DFT results

r2SCAN+rVV10 run on trigonal TiMn2O6 [P-31m, #162], (10-10) face, film thickness 16.5 Å (remark: not the ground state; doubtful: it includes the strain energy of another functional's geometry) finished: surface formation energy = 2.30 J/m²